| Compound | Space group | Method | Result |
|---|---|---|---|
| Pd<sub>4</sub>CaAs<sub>2</sub> | Cmmm, No. 65 | r2SCAN meta-GGA | principal component of the electric field gradient at the calcium site -1.85 ×10²¹ V/m²; EFG asymmetry (Ca) 0.17; abs(C<sub>Q</sub>) for Ca 1.82 MHz; highest nuclear quadrupole resonance frequency of calcium 0.389 MHz; principal component of the electric field gradient at the arsenic site 14.1 ×10²¹ V/m²; EFG asymmetry (As) 0.13 |
| RhV3S6 | P-1 | r2SCAN meta-GGA | principal component of the electric field gradient at the rhodium site 1.52 ×10²¹ V/m²; EFG asymmetry (Rh) 0.48 |
| NiMnYSi<sub>2</sub> | I-4m2, No. 119 | r2SCAN meta-GGA | principal component of the electric field gradient at the yttrium site -0.58 ×10²¹ V/m²; EFG asymmetry (Y) 0.00; principal component of the electric field gradient at the manganese site 0.06 ×10²¹ V/m²; EFG asymmetry (Mn) 0.00; abs(C<sub>Q</sub>) for Mn 0.462 MHz; highest nuclear quadrupole resonance frequency of manganese 0.139 MHz |
| LaYGaSi | Amm2 | r2SCAN meta-GGA | principal component of the electric field gradient at the gallium site -4.78 ×10²¹ V/m²; EFG asymmetry (Ga) 0.70; abs(C<sub>Q</sub>) for Ga 19.7 MHz; highest nuclear quadrupole resonance frequency of gallium 10.7 MHz; principal component of the electric field gradient at the silicon site 1.84 ×10²¹ V/m²; EFG asymmetry (Si) 0.74 |
| SnBi<sub>3</sub>Rb<sub>3</sub>S<sub>8</sub> | R-3m, No. 166 | r²SCAN+rVV10 | principal component of the electric field gradient at the rubidium site -6.79 ×10²¹ V/m²; EFG asymmetry (Rb) 0.19; abs(C<sub>Q</sub>) for Rb 21.9 MHz; highest nuclear quadrupole resonance frequency of rubidium 11.0 MHz; principal component of the electric field gradient at the bismuth site 3.67 ×10²¹ V/m²; EFG asymmetry (Bi) 0.91 |
| C<sub>14</sub>H<sub>10</sub>BrN<sub>3</sub>O<sub>3</sub>S | P-1, No. 2 | r²SCAN+rVV10 | principal component of the electric field gradient at the sulfur site 20.0 ×10²¹ V/m²; EFG asymmetry (S) 0.84; abs(C<sub>Q</sub>) for S 33.6 MHz; highest nuclear quadrupole resonance frequency of sulfur 18.7 MHz; principal component of the electric field gradient at the bromine site 73.3 ×10²¹ V/m²; EFG asymmetry (Br) 0.08 |
| CrW<sub>4</sub>Nb<sub>3</sub> | P4/mmm, No. 123 | r2SCAN meta-GGA | principal component of the electric field gradient at the chromium site -3.09 ×10²¹ V/m²; EFG asymmetry (Cr) 0.00; abs(C<sub>Q</sub>) for Cr 11.2 MHz; highest nuclear quadrupole resonance frequency of chromium 5.60 MHz |
| GaCuNb | I4/mmm, No. 139 | r2SCAN meta-GGA | principal component of the electric field gradient at the niobium site -0.40 ×10²¹ V/m²; EFG asymmetry (Nb) 0.00; abs(C<sub>Q</sub>) for Nb 3.13 MHz; highest nuclear quadrupole resonance frequency of niobium 0.521 MHz; principal component of the electric field gradient at the copper site 2.00 ×10²¹ V/m²; EFG asymmetry (Cu) 0.24 |